Computed values

Formula	System	Method	Remark	Relative stability of substitutional B (energy above the lowest-energy B state there) [eV]	Interstitial B energy relative to the most stable B site there [eV]
B diffusion along the coincident-site Ru(0001)/TiN(111) heterointerface (N-terminated TiN)	matched at 16:13 surface cells, rotated by 13.9°, TiN strained by 0.3% and 0.3%	RPBE	the same calculation in r2SCAN missed its lab check; an idealized interface	0.28	0.00